Formula & Functional & Remark & Log10 of the forward rate constant in s⁻¹ (200 °C) & Log10 of the forward rate constant in s⁻¹ (300 °C) & Log10 of the forward rate constant in s⁻¹ (400 °C) & Log10 of the backward rate constant in s⁻¹ (300 °C, per site at unit coverages) \\
\hline
the reaction cyclo[C(CCH)CCHCHCH]* → cyclo[C(CCH)CCCHCH]* + H* on Ir(211) & harmonic transition-state theory on r²SCAN+rVV10//rev-vdW-DF2 & the same calculation in rev-vdW-DF2 missed its lab check on barriers & -0.4 & 2.2 & 4.0 & 5.6 \\